{"formula": "SiO2(101) (α-cristobalite, 4.9 single silanols/nm²)", "case": "band of the O-H stretch of weakly hydrogen-bonded OH bonded to Si (one mode per cell) at the reacting site before the step O-SiMe3* + MgCp2 → O-Mg(C5H5)* + Si(C5H5)Me3 (earlier: SiMe3(NMe2) binds at O-H and loses NMe2 as HNMe2), lateral cell size 1.6 nm²", "xc": "PBEsol", "remark": "not checked against measurements; rough, from few k-points", "infrared band strength per cell, summed over the two in-plane axes [km/mol]": 420}